Calculated properties

TiPtSSe3 in P3m1 / optB88-vdW / volume: 22.0 Å³ per atom
Ba4LiZn in P4/mmm / HSE03+SOC / volume: 47.8 Å³ per atom
orthorhombic In2GaAsP2 in Imm2 / PBEsol / volume: 24.4 Å³ per atom
tetragonal Ti3Cu2 in I4/mmm, at a pressure of 2 GPa / LDA / volume: 13.7 Å³ per atom
tetragonal MgAlIn2 in I-4m2, (001)-plane biaxial strain: +1.5% / HSE06 / volume: 22.8 Å³ per atom
YGaF6 in Fm-3m, -1% biaxial strain in the (001) plane / r2SCAN / volume: 16.4 Å³ per atom
tetragonal Ni5Au in P4/mmm / r2SCAN / volume: 11.8 Å³ per atom
orthorhombic HfSi2C3 in Imm2 / PBEsol / volume: 11.9 Å³ per atom